Computed values

compound; space group; theory; net spin moment [μ_B/atom]
La2Ru5B4; No. 69; r2SCAN meta-GGA; 0.0